First-principles data

According to DFT-r2SCAN, calcium diantimonide [P4/nmm, #129] has a mean atomic volume of 31.0 A^3/atom.